Computed values

At the hybrid DFT (HSE06) level, YAlB2O6 (space group R-3) shows an electron effective mass of 1.39 electron masses.

According to DFT (LDA), PdInSn4 (space group P4/mmm) has a lowest optical phonon at the zone centre (negative if imaginary) of 43.22 cm⁻¹.

According to DFT (r2SCAN), Mg3Sn2ZnO6 (space group P4mm) (at 1.5 GPa) has a hole mass (harmonic mean over directions) of 1.991 m_e.

At the DFT (PBEsol) level, Mo3Pt5 (space group Cmmm) shows a bulk modulus of 293 GPa.

At the PET-OMat-S (machine-learned potential) level, TaGeSb (space group P4/nmm) (remark: without LO-TO splitting) shows a highest zone-center phonon of 212 cm⁻¹.

At the PBEsol+DMFT level, scandium nickel borocarbide (ScNi2B2C) (space group I4/mmm) shows a calculated band gap of 0.00 eV. When ScNi2B2C (I4/mmm) is measured, the band gap is 0 eV (a metal, no gap).

According to BLYP+U, a two-dimensional (2D) nanosheet of plutonium triiodide (PuI3) has a calculated band gap of 1.74 eV.

According to DFT (PBEsol), Cu6GaSb (space group Pmm2) (under 5 GPa) has a volume of 12.7 Å³ per atom.

According to hybrid DFT (HSE06), B5Al3PSb7 (space group Pmm2) (-2.4% [100] uniaxial strain, lateral dimensions fixed) has a density of states within about 0.4 eV of the Fermi level of 0.042 states/eV per atom.

At the DFT (LDA) level, Ga2TeSe (space group P3m1) (P3m1 order with 0% unlike pairs) (remark: doubtful: it includes the strain energy of another functional's geometry) shows an energy relative to the P-6m2 order with 33% unlike pairs of 0.221 meV/atom.

At the DFT (PBEsol) level, yttrium oxytelluride (Y2O2Te) (space group I4/mmm) ((110)-plane biaxial strain: -1%) shows a volume of 18.3 Å³ per atom.

At the PET-OMat-S (machine-learned potential) level, ordered MgS0.25Te0.75 (space group P3m1) shows an elastic constant C44 of 10.45 GPa, a Poisson's ratio (Hill average) of 0.353, a longitudinal speed of sound in a polycrystal of 3.957 km/s, a transverse speed of sound in a polycrystal of 1.886 km/s and an elastic Debye temperature of 200.2 K.